Calculated properties

Calculations on cubic Ag3VTe4 in P-43m with LDA yield a lowest optical phonon at the zone centre (negative if imaginary) of 37.51 cm⁻¹. With HSE06, we obtain for kesterite-type Cu2ZnGeTe4 (under biaxial strain of +0.5% in the (110) plane) a computed smallest direct gap of 0.832 eV, an energy relative to the unstrained cell of 0.433 meV/atom and a mean in-plane stress, positive in tension of 0.504 GPa. With HSE06, we obtain for rhombohedral CdTiN2 in R-3m a mean electron effective mass of 1.02 m_e. Calculations on Li2Nb2Se3S in P3m1 with PBEsol (remark: doubtful) yield a mean electronic relative permittivity of 12.96 and a long-wavelength refractive index (mean over directions) of 3.600. With vdW-DF2, we obtain for trigonal Li2TiN2 in P-3m1 a volume of 9.2 Å³/atom. With r²SCAN, we obtain for tetragonal Cu5InTe in P4/mmm a density of 8.378 g/cm³, a mean distance to the nearest neighbour of 2.687 Å, a lattice constant a of 3.835 Å, a lattice constant c of 7.547 Å and a mean distance from the Cu site to its first shell of neighbours of 2.697 Å. With r²SCAN, we obtain for monoclinic Li2MgSnTe4 in P2/m a formation energy of -0.71 eV/atom. With r²SCAN, we obtain for trigonal Zn6S4SeTe in P3m1 (remark: without LO-TO splitting) a highest zone-center phonon frequency of 336 cm-1.